Simulation summary

cubic SrTiF6(001) in Fm-3m, slab thickness = 12.8 Å
functional: HISS
electron affinity: 3.58 eV

monoclinic Cs2SiH2F4(010) in C2/m, slab thickness = 11.8 Å
functional: DFT-r2SCAN
electron affinity: 1.02 eV

tetragonal TaTi2O6(001) in P42/mnm, slab thickness = 17.9 Å
functional: BLYP
electron affinity: 3.05 eV

monoclinic BaLaAgS3(010) in P21/m, slab thickness = 4.2 Å
functional: HISS+SOC
electron affinity: 1.68 eV

orthorhombic Ag2HgGeS2Te2(110) in Fmm2, slab thickness = 9.0 Å
functional: DFT-r2SCAN
remark: doubtful: the cells may differ in a second way, such as a distortion that only some of them made, so their differences needn't come from the stated change
electron affinity: 4.08 eV

monoclinic AgAsO3(110) in C2/m, slab thickness = 4.1 Å
functional: DFT (LDA)
electron affinity: 5.09 eV

BaV2CoO8 in P-3, (11-20) surface, 7.7 Å film
functional: HISS
electron affinity: 5.21 eV

orthorhombic ordered Ga0.5Al0.5Sb(110) in Pca21, slab thickness = 10.6 Å
functional: MVS
electron affinity: 4.06 eV

Mo2SSe2Te, 2D slab
functional: DFT-PBEsol
remark: doubtful
electron affinity: 3.54 eV

orthorhombic SrPb2F6(001) in Immm, slab thickness = 18.6 Å
functional: DFT-PBEsol
electron affinity: 2.11 eV

Al2AsBi in I-42d, (110) surface, 10.6 Å film
functional: TPSS
electron affinity: 4.27 eV

monoclinic Bi2Sb2S3Te3 in P2/m, 2D slab, 2-layer
functional: vdW-DF-cx
electron affinity: 4.98 eV

Rb2VF2Br4 in I4/mmm, (101) surface, 11.6 Å film
functional: HSE03
electron affinity: 4.77 eV

rhombohedral CsLiTlBi(11-20) in R3m, slab thickness = 4.9 Å
functional: BEEF-vdW
electron affinity: 2.56 eV

trigonal RaGaAs(11-20) in P3m1, slab thickness = 10.9 Å
functional: HISS
electron affinity: 2.77 eV

rhombohedral CdHg3Se2Te2(11-20) in R3m, slab thickness = 6.7 Å
functional: DFT (LDA)
electron affinity: 4.41 eV